Computed values

Q: What does PET-OMat-S (machine-learned potential) give for the hafnium titanium carbide HfTi$_{6}$C$_{7}$ (space group R$\bar{3}$m, no. 166)?
A: The VRH shear modulus G is 160.6 GPa, the E$_{VRH}$ is 393.6 GPa, the stiffness matrix element C11 is 450.9 GPa, the stiffness matrix element C12 is 133.5 GPa, the stiffness matrix element C13 is 135.8 GPa and the stiffness matrix element C33 is 437.6 GPa.

Task: estimate the DFT-LDA result for the palladium nickel silicide PdNiSi$_{2}$ (space group Pmm2, no. 25).
Answer: DOS within ~0.4 eV of E$_{F}$ 0.284 states/eV per atom

Q: What does GW (G₀W₀@PBE) give for HZO (HfZrO$_{4}$) (space group P$\bar{4}$m2, no. 115)?
A: The computed minimum direct band gap is 6.038 eV.

Q: What does PET-OMAD-S (machine-learned potential) give for zinc-blende SiGe (-2.25% biaxial strain in the (001) plane)?
A: The lowest zone-centre optic mode frequency (negative when imaginary) is 411.8 cm^-1.

Q: What does DFT (PBE) give for the iron nickel oxide FeNi$_{2}$O$_{4}$ (space group Fd$\bar{3}$m, no. 227) (remark: doubtful: a missing or small moment may come from starting with too little spin, or none)?
A: The cell volume per atom is 9.5 Å3/atom.

Task: estimate the DFT (PBE) result for scandium niobate (ScNbO$_{4}$) (space group P$\bar{4}$m2, no. 115).
Answer: lowest zone-centre optic mode frequency (negative when imaginary) -147.5 cm^-1

Task: estimate the PBE+D3(BJ) result for the copper yttrium chloride CuYCl$_{4}$ (space group P2/m, no. 10).
Answer: D$_{calc}$ 3.390 g/cm^3, avg. NN distance r$_{NN}$ 2.576 Å, lattice parameter along the a axis 5.974 Å, unit-cell parameter b 3.825 Å, c-axis length 6.339 Å and angle between the a and c axes of the conventional cell 95.69 deg

Q: What does GW (G₀W₀@PBE) give for In4TeSeS2 (space group P3m1)?
A: The computed minimum direct band gap is 0.735 eV.